[DFT (r2SCAN)] a-InGaZnO₄ obtained at a quenching rate of 270 K ps⁻¹, O atom (bonded to 1 In and 2 Ga; 3.31 Å from the defect) at an O vacancy holding two H (charge +2; as one H on metal and a hydroxyl; the missing O was bonded to 3 Zn; nearest metals Zn at 1.8 Å, Zn at 2.2 Å, Zn at 2.5 Å, Zn at 3.2 Å and In at 3.7 Å) (remark: not checked against measurements; a learned potential made the glass; without the cell's charged background, about 0.2 eV higher per unit of positive charge; with the core hole its sign may differ): initial-state ΔBE(O 1s) vs. the O mean in the defect-free film = -0.52 eV, initial-state contribution to the O 1s binding energy shift, referenced to the same atom with no defect present = -0.04 eV